Calculations on a Hf atom (bonded to 6 O at 2.01 to 2.81 Å; 2.0 Å from the defect's centre; 4.8 Å into the amorphous HfO2 from the other interface) at an O vacancy (charge 0; 5.5 Å into the amorphous HfO2 from the interface) in a stack of all-amorphous HfO2-on-SiO2 stack with PBEsol ΔSCF on HSE06 geometries (remark: atoms' shifts narrowly missed their lab check; one small model of the interface; the frozen core made Hf's shifts 21% too large in test molecules) yield a Hf 4f binding energy shift with respect to the same atom without the defect of -0.61 eV, an initial-state term of ΔE_B(Hf 4f) relative to the same atom in the defect-free model of -0.12 eV and a contribution of final-state screening to the hafnium 4f XPS shift compared with the same atom without the defect of -0.49 eV.